DFT results

crystal, symmetry, case, functional, formation energy [eV/atom]
Al2CS, C222, -, DFT-r2SCAN, -0.7
CsIn2Te4, #2, -, r²SCAN+rVV10, -0.6
BiMgAsIBr, #160, -, HSE06+D3, -0.8
ordered In0.25Ga0.75Sb0.75As0.25, #31, -, DFT-HSE06, -0.3
K2Nb(O2)F5, #63, -, r²SCAN+rVV10, -2.9
Y4HfN5, #87, -, DFT-r2SCAN, -2.0
BaSnGe3O9, #188, -, DFT-r2SCAN, -2.1
LiCaZnAlO4, #82, -, DFT-HSE06, -2.5
SrTh3Al8, #191, -, DFT-r2SCAN, -0.4
TaRh2Pt, #123, spin polarisation off, DFT-r2SCAN, -0.7
ordered K0.75Na0.25CuSe, #25, -, optB86b-vdW, -0.6
ordered Ga0.5Al0.5IrTe4, #8, -, r²SCAN+D4, -0.3